With GGA-PBEsol, we obtain for V4O5 (space group I4/m) (remark: doubtful) a formation energy of -2.09 eV per atom.
Calculations on Co3Cr (space group No. 47) with r²SCAN yield a magnetic moment of 1.34 μB per atom.
With PET-OMAD-S (machine-learned potential), we obtain for MgZrGa6 (space group C2/m) (C2/m order) a volume of 16.9 Å³ per atom.
With r²SCAN, we obtain for Cu2ZnSnS4 (space group Pmn21) an onset of strong absorption (10 per μm) of 1.878 eV, a reflectance at 589 nm of 26.18 %, a refractive index at 589 nm of 2.942, an extinction coefficient at 589 nm of 0.634, a refractive index at 193 nm of 2.428 and an extinction coefficient at 193 nm of 1.637. When Cu2ZnSnS4 (I-4) is measured, the refractive index is 2.715 (at 400 nm, 300 K, spectroscopic ellipsometry).
Calculations on Ni2AuAgPb4 (space group P2/m) with r²SCAN yield a mean distance from the Pb site to its 6 nearest neighbours of 2.837 Å.
Calculations on AgPAsN (space group No. 1) with rMS-RPBEl (remark: doubtful: it includes the strain energy of another functional's geometry) yield an energy relative to the I212121 order of 39.78 meV/atom.
Calculations on Hf2LaNaO6 (space group No. 146) with HSE (remark: doubtful: it includes the strain energy of another functional's geometry) yield a formation energy of -3.44 eV per atom.
With MACE-MPA-0 (machine-learned potential), we obtain for Al4Ga2HgLa (space group No. 123) (remark: doubtful: it relaxed to a cell whose proportions differ from the given one's by over 8%) a bulk modulus of 72 GPa.
Calculations on NbTiSb (space group No. 129) with HSE (remark: without LO-TO splitting) yield a highest zone-center phonon of 285 cm⁻¹.
Calculations on CH4N2Se (space group P21/c) with HSE06+D3 yield a mean distance from the Se site to its first shell of neighbours of 1.786 Å.
With r²SCAN+rVV10, we obtain for TaCo2Al5 (space group I4/mmm) (at 3 GPa) a calculated band gap of 0.00 eV.
With GGA-PBEsol, we obtain for GaAl7P2As6 (space group Pm) a volume of 22.3 Å³ per atom.
Calculations on Zn2Ca2Sr3Ba5 (space group No. 107) (I4mm order with 47% unlike pairs) with HSE (remark: doubtful: it includes the strain energy of another functional's geometry) yield an energy relative to the Imm2 order of -8.207 meV/atom.
With HSE12s, we obtain for InNiLa2Mg (space group No. 123) a volume of 28.3 Å³ per atom.
With r²SCAN, we obtain for CuLaGe (space group No. 187) (-0.75% biaxial strain in the (0001) plane) a strain normal to the (0001) plane of 0.454 %.
Calculations on PtCo2Hf2 (space group No. 127) with AM05 yield a magnetic moment of 0.10 μB per atom.